DFT results

amorphous In-Ga-Zn-O (In:Ga:Zn = 2:1:3), Zn atom (bonded to 4 O; 3.72 Å from the defect) at an O vacancy holding one H (charge +1; as H on metal; the missing O was bonded to 2 In and 2 Zn; nearest metals Zn at 2.0 Å, In at 2.1 Å, In at 2.4 Å, Zn at 2.5 Å and Zn at 3.5 Å) by r²SCAN (remark: not checked against measurements; a learned potential made the glass; without the cell's charged background, about 0.2 eV higher per unit of positive charge; with the core hole its sign may differ) → initial-state Zn 1s core-level binding energy shift relative to the Zn average in the defect-free film -0.18 eV, initial-state zinc 1s core-electron binding energy minus that of the same atom without the defect 0.19 eV
adatom of Cl on free-standing monolayer ZrNCl (β) by HSE06 (remark: such values missed their lab check) → charge-state transition level (0/-) referenced to the VBM 2.58 eV, charge-state transition level (0/-) under the CBM 0.31 eV, (0/-1) charge transition level relative to the vacuum level -4.84 eV